Simulation summary

At the DFT-r2SCAN level, Sc3Ir2Zn in #123 shows an absorption cross section per particle volume (C_abs/V) for a small sphere immersed in water, 400 to 700 nm of 21 μm²/μm³ and an absorption cross section per particle volume (C_abs/V) for a small sphere immersed in water, 700 to 1350 nm of 4.6 μm²/μm³.
According to DFT-HSE06, Rb4NaZn3F12 in #229 has a maximum absolute site-projected moment within Zn spheres of 0.10 μB.
At the DFT-r2SCAN level, TlCr2V3S8 in #8 shows a mh* along b of 1.5 m0, a m*h (27° off [101]) of 1.5 m0 and a m*h (11° off [10−1]) of 2.2 m0.
At the r2SCAN+rVV10 level, BaAgTe2 in #129 shows a 450 nm reflectance of 29 %, a 550 nm reflectance of 19 %, a 633 nm reflectance of 13 % and a 650 nm reflectance of 13 %.